DFT-PBEsol run on ZnLu2Mg (space group P4/mmm) finished: density of states within about 0.2 eV of the Fermi energy = 0.941 states/eV per atom, mean carrier speed at the Fermi energy = 2.640 10⁵ m/s, modulus of rigidity (Hill average) = 27.57 GPa, aggregate Young's modulus Y (VRH) = 70.89 GPa, C11 = 84.95 GPa, C12 = 40.75 GPa
DFT-PBEsol run on Lu2Ba2O5 (space group P4/mmm) finished: bulk modulus K = 105 GPa
PET-MAD-S 1.6 (machine-learned potential) run on Zn2Ba4Sb3P (space group Cm) (remark: without LO-TO splitting) finished: highest phonon wavenumber at q = 0 (without LO–TO splitting) = 251 cm⁻¹
DFT (r2SCAN) run on AuPtHf2 (space group Cmmm) finished: average volume per atom = 18.8 Å^3/atom
DFT-PBEsol run on Al4Rh3W (space group Pmmm) finished: average volume per atom = 13.6 Å^3/atom
PET-OMAD-S (machine-learned potential) run on silicon carbide (SiC) (space group P3m1), [11-20] axis strained by +3%, remaining dimensions unchanged finished: lowest zone-centre optic mode frequency (negative when imaginary) = 159.1 cm⁻¹
rVV10 run on MgSnGe2O4 (space group I4mm) finished: average volume per atom = 16.4 Å^3/atom
PET-OMat-S (machine-learned potential) run on BiZnSrNa (space group Imm2) finished: average volume per atom = 30.4 Å^3/atom